Calculated properties

surface reaction CHNH2_ads → NH2_ads + CH_ads on Al3Ta(110), Al termination | rev-vdW-DF2 | C-N distance in the transition state (breaking bond) 2.14 Å | magnitude of the transition state's imaginary frequency (rigid slab) 325 cm-1 | net Bader charge on the adsorbate in the transition state -1.84 e | zero-point correction to the forward barrier -0.11 eV
decomposition of adsorbed HCN to adsorbed CH and adsorbed N on silicon-terminated HfSi(210) (indexed with b < c < a) | rev-vdW-DF2 | C-N distance in the transition state (breaking bond) 2.03 Å | magnitude of the transition state's imaginary frequency (rigid slab) 476 cm-1 | net Bader charge on the adsorbate in the transition state -2.57 e | zero-point correction to the forward barrier -0.05 eV
decomposition of surface-bound CN into carbon and N adatoms on Mo(321) | rev-vdW-DF2 | C-N distance in the transition state (breaking bond) 2.05 Å | magnitude of the transition state's imaginary frequency (rigid slab) 318 cm-1 | net Bader charge on the adsorbate in the transition state -1.95 e | zero-point correction to the forward barrier -0.05 eV
fragmentation of surface-bound CHNH2 into surface-bound NH2 and CH on the Si-terminated (021) plane of C49-type TiSi2 (a shortest, b longest) | rev-vdW-DF2 | C-N distance in the transition state (breaking bond) 2.03 Å | magnitude of the transition state's imaginary frequency (rigid slab) 481 cm-1 | net Bader charge on the adsorbate in the transition state -1.46 e | zero-point correction to the forward barrier -0.11 eV
breakdown of CNH already adsorbed on rhodium (111) into NH* and adsorbed C | rev-vdW-DF2 | C-N distance in the transition state (breaking bond) 1.82 Å | magnitude of the transition state's imaginary frequency (rigid slab) 354 cm-1 | net Bader charge on the adsorbate in the transition state -0.71 e | zero-point correction to the forward barrier -0.01 eV
elementary step CH2NH(ad) → CH2(ad) + NH(ad) on ε-TaN(10-11) terminated by N atoms | rev-vdW-DF2 | C-N distance in the transition state (breaking bond) 2.16 Å | magnitude of the transition state's imaginary frequency (rigid slab) 427 cm-1 | net Bader charge on the adsorbate in the transition state -1.30 e | zero-point correction to the forward barrier -0.12 eV
the reaction CHNH2* → NH2* + CH* on Ni/Si-terminated NiSi(111) | rev-vdW-DF2 | C-N distance in the transition state (breaking bond) 2.18 Å | magnitude of the transition state's imaginary frequency (rigid slab) 380 cm-1 | net Bader charge on the adsorbate in the transition state -1.77 e | zero-point correction to the forward barrier -0.12 eV
CH2NH2* → CH2* + NH2* on Ru(0001) | rev-vdW-DF2 | C-N distance in the transition state (breaking bond) 2.03 Å | magnitude of the transition state's imaginary frequency (rigid slab) 428 cm-1 | net Bader charge on the adsorbate in the transition state -0.44 e | zero-point correction to the forward barrier -0.18 eV
surface reaction CH3CH(CH3)NC(CH2)NCH(CH3)CH3_ads → CH3CH(CH3)NCCH2_ads + CH3CH(CH3)N_ads on CoSi2(111), Si termination | rev-vdW-DF2 | C-N distance in the transition state (breaking bond) 2.10 Å | magnitude of the transition state's imaginary frequency (rigid slab) 276 cm-1 | net Bader charge on the adsorbate in the transition state -2.13 e | zero-point correction to the forward barrier -0.11 eV
formation of C* and N* from surface-bound CN on the (111) facet of Ir with preadsorbed C at an areal density of 3.9 nm⁻², 1.03 nm² of surface per periodic cell | rev-vdW-DF2 (remark: the barrier may be too high, as the path starts above the reactants' lowest state; the layer rearranges into a higher form than its reference, and a lower one may exist; the search may have missed a lower arrangement of the layer) | C-N distance in the transition state (breaking bond) 1.81 Å | magnitude of the transition state's imaginary frequency (rigid slab) 442 cm-1 | net Bader charge on the adsorbate in the transition state -0.90 e | zero-point correction to the forward barrier -0.08 eV
the reaction CH2N* → CH2* + N* on Si-terminated NbSi2(10-12) | rev-vdW-DF2 | C-N distance in the transition state (breaking bond) 1.92 Å | magnitude of the transition state's imaginary frequency (rigid slab) 507 cm-1 | net Bader charge on the adsorbate in the transition state -1.99 e | zero-point correction to the forward barrier -0.07 eV
breakdown of CNH2 already adsorbed on tungsten (110) into NH2* and adsorbed C | rev-vdW-DF2 | C-N distance in the transition state (breaking bond) 2.07 Å | magnitude of the transition state's imaginary frequency (rigid slab) 445 cm-1 | net Bader charge on the adsorbate in the transition state -1.27 e | zero-point correction to the forward barrier -0.10 eV
decomposition CH3N* → CH3* + N* over Si-terminated PtSi(011), indexed with b < a < c | rev-vdW-DF2 (remark: the surface itself rearranges) | C-N distance in the transition state (breaking bond) 2.10 Å | magnitude of the transition state's imaginary frequency (rigid slab) 513 cm-1 | net Bader charge on the adsorbate in the transition state -1.64 e | zero-point correction to the forward barrier -0.10 eV
CH2NH* fragmentation step giving CH2* + NH* on a θ-CuAl2(001) slab terminated by Al | rev-vdW-DF2 | C-N distance in the transition state (breaking bond) 2.33 Å | magnitude of the transition state's imaginary frequency (rigid slab) 437 cm-1 | net Bader charge on the adsorbate in the transition state -2.12 e | zero-point correction to the forward barrier -0.14 eV
elementary step CN_ads → C_ads + N_ads at the Si-terminated Mo5Si3(110) surface | rev-vdW-DF2 | C-N distance in the transition state (breaking bond) 1.86 Å | magnitude of the transition state's imaginary frequency (rigid slab) 350 cm-1 | net Bader charge on the adsorbate in the transition state -2.28 e | zero-point correction to the forward barrier -0.08 eV
CH3NC(a) → CH3N(a) + C(a), RuAl(100), Al termination | rev-vdW-DF2 | C-N distance in the transition state (breaking bond) 2.44 Å | magnitude of the transition state's imaginary frequency (rigid slab) 103 cm-1 | net Bader charge on the adsorbate in the transition state -3.05 e | zero-point correction to the forward barrier -0.07 eV